First-principles data

According to scalar-relativistic r²SCAN, an isolated pair of neutral Br and Tc atoms (lowest electronic state found) has an E(HOMO) at a distance of 1.3 Å of -4.49 eV, an E(HOMO) at a distance of 1.4 Å of -4.06 eV, an E(HOMO) at a distance of 1.5 Å of -4.40 eV, an E(HOMO) at a distance of 1.6 Å of -4.42 eV, an E(HOMO) at a distance of 1.8 Å of -4.23 eV and an E(HOMO) at a distance of 2 Å of -4.11 eV.

According to scalar-relativistic r²SCAN, an isolated As⁰–Sb⁰ atom pair (in the lowest electronic state located) has an E(HOMO) at a distance of 2.2 Å of -6.53 eV.

According to scalar-relativistic r²SCAN, an isolated P⁰–Lu⁰ atom pair (in the lowest electronic state located) has an E(HOMO) at a distance of 1.2 Å of -3.21 eV, an E(HOMO) at a distance of 1.3 Å of -4.00 eV, an E(HOMO) at a distance of 1.4 Å of -4.06 eV, an E(HOMO) at a distance of 1.5 Å of -4.18 eV, an E(HOMO) at a distance of 1.6 Å of -4.16 eV and an E(HOMO) at a distance of 1.8 Å of -4.34 eV.

According to scalar-relativistic r²SCAN, an isolated pair of neutral B and Si atoms (lowest electronic state found) has an E(HOMO) at a distance of 0.7 Å of -7.21 eV, an E(HOMO) at a distance of 0.8 Å of -7.12 eV, an E(HOMO) at a distance of 0.9 Å of -7.17 eV, an E(HOMO) at a distance of 1 Å of -7.19 eV, an E(HOMO) at a distance of 1.1 Å of -6.65 eV and an E(HOMO) at a distance of 1.2 Å of -6.59 eV.